Simulation summary

According to HSE06 ΔSCF on r2SCAN+rVV10 geometries, a Cl atom (bonded to Mo) of intact adsorbed MoO2Cl2 on HfO2(-111) (monoclinic, hydroxylated, 2.3 terminal OH + 2.3 bridging OH + 2.3 H2O per nm²) (0.76 nm⁻² coverage) (remark: its lab check passed, but had no case like this; a bond of the surface opens) has a core-level Cl 2p3/2 binding energy (from the vacuum level of the adsorbate-free surface, calibrated to one measured line) of 203.86 eV.